Calculated properties

crystal, space group, functional, reflectance (450 nm) [%], reflectance (550 nm) [%], reflectance (633 nm) [%], reflectance (650 nm) [%]
BaCo₂P₂, "I4/mmm, no. 139", DFT (r2SCAN), 34, 37, 40, 41
InLa₂Sn₂, "P4/mbm, no. 127", DFT (r2SCAN), 52, 52, 53, 53
BaAg, Pm-3m, DFT (r2SCAN), 51, 35, 22, 22
GaIr₅Sc₂Si₂, "P4/mbm, no. 127", DFT (r2SCAN), 45, 52, 56, 57